gas-phase reaction Mo(CO)5(PF3) → Mo(CO)4(PF3) + CO | PBE0-D3(BJ) | d(Mo-C) to the leaving ligand in the reactant: 2.049 Å | Wiberg-Mayer bond order to the leaving group (total): 0.80 | compliance-based force constant of the bond that breaks: 207 N/m | net charge on the dissociating ligand in the undissociated reactant from Bader analysis: -0.22 e | unrelaxed electronic dissociation energy: 195 kJ mol⁻¹